DFT results

One impact of a neutral 6.8 eV Xe atom on pristine platinum (111) surface (incident at 30° from the normal, on a line that passes 1.27 Å from Pt at the top and 1.59 Å from Pt at the top, slab at 0 K) was studied in r2SCAN molecular dynamics (remark: one trajectory, not a mean), where its depth of the lowest point of the Xe trajectory below the topmost target atom (negative above it) equals -1.70 angstrom, its smallest projectile–Pt internuclear distance during the collision equals 2.16 angstrom and its maximum E_recoil over all Pt atoms of the slab equals 1.93 eV.